DFT results

harmonic transition-state theory on RPBE//rev-vdW-DF2 predicts that the reaction Ir(EtCp)(chd)* → Ir(chd)* + (EtCp)* on Ir(211) (chd: 1,3-cyclohexadiene) (remark: an adsorbate's ring lies on the surface, and has nearly left its metal) has a log10 of the forward rate constant in s⁻¹ (200 °C) of 12.2, a log10 of the forward rate constant in s⁻¹ (300 °C) of 12.3 and a log10 of the forward rate constant in s⁻¹ (400 °C) of 12.4.
harmonic transition-state theory on rev-vdW-DF2 gives the step Rh(CH₂CHCH₂)₃* + O* → Rh(CH₂CHCH₂)₂* + CH₂CH(CH₂)O* on Rh(211) with a preadsorbed O coverage of 7.9 nm⁻² (slab cell with a surface area of 1.78 nm²) (remark: this method missed its lab check on clean surfaces' barriers; the layer rearranges into a higher form than its reference, and a lower one may exist; the barrier may be far too high, as the path may not begin at the reactant's lowest pose; the surface itself rearranges; only an estimate, as no saddle converged; may be too fast, as any rise to the separated fragments isn't counted) a log10 of the forward rate constant in s⁻¹ (200 °C, per site at unit coverages) of -10.8, a log10 of the forward rate constant in s⁻¹ (300 °C, per site at unit coverages) of -6.4 and a log10 of the forward rate constant in s⁻¹ (400 °C, per site at unit coverages) of -3.4.
harmonic transition-state theory on RPBE//rev-vdW-DF2 predicts that H₂O* + I* → HI* + OH* on NiSi(010) (axes b < a < c) with mixed Ni/Si termination has a log10 of the forward rate constant in s⁻¹ (200 °C, per site at unit coverages) of 4.2, a log10 of the forward rate constant in s⁻¹ (300 °C, per site at unit coverages) of 5.7, a log10 of the forward rate constant in s⁻¹ (400 °C, per site at unit coverages) of 6.8 and a log10 of the backward rate constant in s⁻¹ (300 °C, per site at unit coverages) of 8.2.
harmonic transition-state theory on r2SCAN+rVV10//rev-vdW-DF2 gives Cl loss from SiCl₄* to give SiCl₃* and Cl* on the Si-terminated (110) facet of Mo₃Si already carrying 5.9 Si adatoms per nm² (slab cell with a surface area of 1.35 nm²) (remark: the same calculation in rev-vdW-DF2 missed its lab check on clean surfaces' barriers) a log10 of the forward rate constant in s⁻¹ (200 °C) of -0.6, a log10 of the forward rate constant in s⁻¹ (300 °C) of 1.6, a log10 of the forward rate constant in s⁻¹ (400 °C) of 3.2, a log10 of the backward rate constant in s⁻¹ (300 °C, per site at unit coverages) of 3.4 and a log10 of the reaction probability per collision from the gas (300 °C) of -10.7.
harmonic transition-state theory on rev-vdW-DF2 predicts that the reaction MoCl5* + Al* → MoCl4* + AlCl* on Mo(110) precovered with 14.3 Al per nm² (1.12 nm² cell) (remark: this method missed its lab check on clean surfaces' barriers; it may split as it lands; a lower path, on which other bonds change too, may exist; may be too fast, as any rise to the separated fragments isn't counted) has a log10 of the forward rate constant in s⁻¹ (200 °C, per site at unit coverages) of 5.2, a log10 of the forward rate constant in s⁻¹ (300 °C, per site at unit coverages) of 6.7 and a log10 of the forward rate constant in s⁻¹ (400 °C, per site at unit coverages) of 7.7.
harmonic transition-state theory on RPBE//rev-vdW-DF2 predicts that the reaction Ta(NH3)Cp2* → Ta(NH3)(Cp)* + (Cp)* on N-terminated ε-TaN(10-11) (remark: a much lower path may exist; an earlier saddle may be higher; only an estimate, as no saddle converged) has a log10 of the forward rate constant in s⁻¹ (200 °C) of 9.1, a log10 of the forward rate constant in s⁻¹ (300 °C) of 10.1, a log10 of the forward rate constant in s⁻¹ (400 °C) of 10.8 and a log10 of the backward rate constant in s⁻¹ (300 °C, per site at unit coverages) of 2.9.
harmonic transition-state theory on rev-vdW-DF2 predicts that the reaction AlCpI* → Al(Cp)* + I* on Al/Co-terminated CoAl(110) (remark: this method missed its lab check on barriers; an adsorbate's ring lies on the surface, and has nearly left its metal; close to its periodic image, so may depend on the cell's size; an earlier saddle may be higher) has a log10 of the forward rate constant in s⁻¹ (200 °C) of 8.7, a log10 of the forward rate constant in s⁻¹ (300 °C) of 9.3 and a log10 of the forward rate constant in s⁻¹ (400 °C) of 9.7.
harmonic transition-state theory on rev-vdW-DF2 predicts that the reaction Si3H8* → SiH3SiH2* + SiH3* on Si/Ti-terminated C54-TiSi2(131) (axes a < b < c) (remark: this method missed its lab check on barriers; it probably has a faster way to split; only an estimate, as no saddle converged) has a log10 of the forward rate constant in s⁻¹ (200 °C) of 12.0, a log10 of the forward rate constant in s⁻¹ (300 °C) of 12.1, a log10 of the forward rate constant in s⁻¹ (400 °C) of 12.2 and a log10 of the reaction probability per collision from the gas (300 °C) of 0.0.
harmonic transition-state theory on rev-vdW-DF2 predicts that the reaction SiHCl3* → SiHCl2* + Cl* on Si-terminated IrSi(011) (axes b < a < c) precovered with 3.8 PF3 per nm² (1.57 nm² cell) (remark: this method missed its lab check on clean surfaces' barriers; a lower path, on which other bonds change too, may exist; may be too fast, as any rise to the separated fragments isn't counted) has a log10 of the forward rate constant in s⁻¹ (200 °C) of -1.0, a log10 of the forward rate constant in s⁻¹ (300 °C) of 1.2, a log10 of the forward rate constant in s⁻¹ (400 °C) of 2.8 and a log10 of the reaction probability per collision from the gas (300 °C, if the layer doesn't block it) of -12.1.
harmonic transition-state theory on rev-vdW-DF2 gives CH₃F* → CH₃* + F* on Al/Ru-terminated RuAl(110) (remark: this method missed its lab check on barriers; the saddle is mainly another motion than the bond's breaking; further bonds break past the saddle) a log10 of the forward rate constant in s⁻¹ (200 °C) of 8.1, a log10 of the forward rate constant in s⁻¹ (300 °C) of 8.7, a log10 of the forward rate constant in s⁻¹ (400 °C) of 9.2, a log10 of the backward rate constant in s⁻¹ (300 °C, per site at unit coverages) of -3.7 and a log10 of the reaction probability per collision from the gas (300 °C) of -3.7.
harmonic transition-state theory on RPBE//rev-vdW-DF2 gives the dissociation of HfBr₂* into HfBr* and Br* on the Si-terminated HfSi(210) surface (lattice parameters b < c < a) a log10 of the forward rate constant in s⁻¹ (200 °C) of 0.1, a log10 of the forward rate constant in s⁻¹ (300 °C) of 2.3, a log10 of the forward rate constant in s⁻¹ (400 °C) of 3.8 and a log10 of the backward rate constant in s⁻¹ (300 °C, per site at unit coverages) of 10.5.
harmonic transition-state theory on optB88-vdW//rev-vdW-DF2 gives the reaction Ti(NH2)Cp2* → TiCp2* + NH2* on N/Ti-terminated TiN(100) (remark: the same calculation in rev-vdW-DF2 missed its lab check on barriers) a log10 of the forward rate constant in s⁻¹ (200 °C) of -3.6, a log10 of the forward rate constant in s⁻¹ (300 °C) of -0.7, a log10 of the forward rate constant in s⁻¹ (400 °C) of 1.4 and a log10 of the backward rate constant in s⁻¹ (300 °C, per site at unit coverages) of 10.5.
harmonic transition-state theory on optB88-vdW//rev-vdW-DF2 gives the reaction CH3N* → CH3* + N* on Al/Cu-terminated θ-CuAl2(101) (remark: the same calculation in rev-vdW-DF2 missed its lab check on barriers) a log10 of the forward rate constant in s⁻¹ (200 °C) of -5.6, a log10 of the forward rate constant in s⁻¹ (300 °C) of -2.3 and a log10 of the forward rate constant in s⁻¹ (400 °C) of 0.1.
harmonic transition-state theory on optB88-vdW//rev-vdW-DF2 predicts that the reaction ZrCpCl3* + SiH3* → ZrCpCl2* + SiH3Cl* on Si-terminated ZrSi2(021) (axes c < a < b) (remark: the same calculation in rev-vdW-DF2 missed its lab check on barriers) has a log10 of the forward rate constant in s⁻¹ (200 °C, per site at unit coverages) of 0.3, a log10 of the forward rate constant in s⁻¹ (300 °C, per site at unit coverages) of 2.4, a log10 of the forward rate constant in s⁻¹ (400 °C, per site at unit coverages) of 3.9 and a log10 of the backward rate constant in s⁻¹ (300 °C, per site at unit coverages) of 7.1.
harmonic transition-state theory on optB88-vdW//rev-vdW-DF2 gives WO₂(ads) → WO(ads) + O(ads) on tetragonal WSi₂(112) (Si termination, Si precoverage 16.9 nm⁻²) (slab cell with a surface area of 1.24 nm²) (remark: the same calculation in rev-vdW-DF2 missed its lab check on clean surfaces' barriers; the surface itself rearranges; an adsorbed state may be short-lived; the layer has a lower arrangement that the search missed) a log10 of the forward rate constant in s⁻¹ (200 °C) of 12.6, a log10 of the forward rate constant in s⁻¹ (300 °C) of 12.6 and a log10 of the forward rate constant in s⁻¹ (400 °C) of 12.6.
harmonic transition-state theory on RPBE//rev-vdW-DF2 gives adsorbed CH₃NC(CH₃)NCH₂ → adsorbed CH₃NC(CH₂)NCH₂ + adsorbed H on η2-CuAl(001) with Al/Cu termination, lattice axes labelled so that b < c < a a log10 of the forward rate constant in s⁻¹ (200 °C) of -4.2, a log10 of the forward rate constant in s⁻¹ (300 °C) of -1.3, a log10 of the forward rate constant in s⁻¹ (400 °C) of 0.8, a log10 of the backward rate constant in s⁻¹ (300 °C, per site at unit coverages) of 7.8 and a log10 of the reaction probability per collision from the gas (300 °C) of -0.3.
harmonic transition-state theory on optB88-vdW//rev-vdW-DF2 predicts that the reaction Mo(N(CH3)2)4* + H* → Mo(N(CH3)2)3* + HN(CH3)2* on Mo/Si-terminated tetragonal MoSi2(110) (remark: the same calculation in rev-vdW-DF2 missed its lab check on barriers; the saddle is only one stage's, and another may be higher; DFT didn't follow the whole path) has a log10 of the forward rate constant in s⁻¹ (200 °C, per site at unit coverages) of -1.6, a log10 of the forward rate constant in s⁻¹ (300 °C, per site at unit coverages) of 1.0, a log10 of the forward rate constant in s⁻¹ (400 °C, per site at unit coverages) of 2.8 and a log10 of the backward rate constant in s⁻¹ (300 °C, per site at unit coverages) of -7.3.
harmonic transition-state theory on rev-vdW-DF2 gives the reaction Co(CO)3(NO)* → Co(CO)2(NO)* + CO* on Co/Si-terminated CoSi(100) precovered with 20.5 Co per nm² (1.17 nm² cell) (remark: this method missed its lab check on clean surfaces' barriers; an adsorbed state may be short-lived; it may split as it lands; may be too fast, as any rise to the separated fragments isn't counted) a log10 of the forward rate constant in s⁻¹ (200 °C) of 12.4, a log10 of the forward rate constant in s⁻¹ (300 °C) of 12.5 and a log10 of the forward rate constant in s⁻¹ (400 °C) of 12.6.
harmonic transition-state theory on RPBE//rev-vdW-DF2 gives the dissociation of adsorbed AlHF₂ into adsorbed AlHF and F on Pt(111) (remark: no saddle was found on the path) a log10 of the forward rate constant in s⁻¹ (200 °C) of 0.4, a log10 of the forward rate constant in s⁻¹ (300 °C) of 2.7, a log10 of the forward rate constant in s⁻¹ (400 °C) of 4.4, a log10 of the backward rate constant in s⁻¹ (300 °C, per site at unit coverages) of 12.7 and a log10 of the reaction probability per collision from the gas (300 °C) of -11.2.
harmonic transition-state theory on rev-vdW-DF2 predicts that the elementary step MoI₂* + * → MoI* + I* on Mo₅Si₃(110) with Si termination (remark: this method missed its lab check on barriers; the barrier may be too low, as DFT didn't follow the whole path) has a log10 of the forward rate constant in s⁻¹ (200 °C) of -3.3, a log10 of the forward rate constant in s⁻¹ (300 °C) of -0.5, a log10 of the forward rate constant in s⁻¹ (400 °C) of 1.5 and a log10 of the backward rate constant in s⁻¹ (300 °C, per site at unit coverages) of 4.5.
harmonic transition-state theory on r2SCAN+rVV10//rev-vdW-DF2 gives BH₃(ads) → BH₂(ads) + H(ads) on Me-amd-precovered (3.1 nm⁻²) Ru(0001) (1.59 nm² cell, Me-amd: N,N'-dimethylacetamidinate) (remark: the same calculation in rev-vdW-DF2 missed its lab check on clean surfaces' barriers) a log10 of the forward rate constant in s⁻¹ (200 °C) of 11.9, a log10 of the forward rate constant in s⁻¹ (300 °C) of 12.2, a log10 of the forward rate constant in s⁻¹ (400 °C) of 12.4 and a log10 of the backward rate constant in s⁻¹ (300 °C, per site at unit coverages) of 11.2.
harmonic transition-state theory on r2SCAN+rVV10//rev-vdW-DF2 predicts that the elementary step AlClF₂* + * → AlClF* + F* on Ni₂Al₃(101̄1) with Al termination (remark: the same calculation in rev-vdW-DF2 missed its lab check on barriers) has a log10 of the forward rate constant in s⁻¹ (200 °C) of 6.5, a log10 of the forward rate constant in s⁻¹ (300 °C) of 7.7, a log10 of the forward rate constant in s⁻¹ (400 °C) of 8.6, a log10 of the backward rate constant in s⁻¹ (300 °C, per site at unit coverages) of 11.0 and a log10 of the reaction probability per collision from the gas (300 °C) of 0.0.
harmonic transition-state theory on optB88-vdW//rev-vdW-DF2 predicts that the decomposition of adsorbed Mo(NH₂)(PF₃)₄ to adsorbed Mo(PF₃)₄ and NH₂ over the Mo/N-terminated (001) surface of β-Mo₂N (remark: the same calculation in rev-vdW-DF2 missed its lab check on barriers; only an estimate, as no saddle converged) has a log10 of the forward rate constant in s⁻¹ (200 °C) of 3.2, a log10 of the forward rate constant in s⁻¹ (300 °C) of 5.0, a log10 of the forward rate constant in s⁻¹ (400 °C) of 6.3 and a log10 of the backward rate constant in s⁻¹ (300 °C, per site at unit coverages) of 3.1.
harmonic transition-state theory on optB88-vdW//rev-vdW-DF2 predicts that ScBr₃* dissociation to ScBr₂* and Br* on the Al/Sc-terminated Al₃Sc(111) surface at a preadsorbed CH₃CH(CH₂)CH₃ coverage of 3.4 nm⁻² (slab cell with a surface area of 1.16 nm²) (remark: the same calculation in rev-vdW-DF2 missed its lab check on clean surfaces' barriers; the layer rearranges into a higher form than its reference, and a lower one may exist; the barrier may be too high, as the path starts above the reactants' lowest state; the saddle has no imaginary mode on a rigid slab; may be too fast, as any rise to the separated fragments isn't counted) has a log10 of the forward rate constant in s⁻¹ (200 °C) of 5.9, a log10 of the forward rate constant in s⁻¹ (300 °C) of 7.1 and a log10 of the forward rate constant in s⁻¹ (400 °C) of 7.8.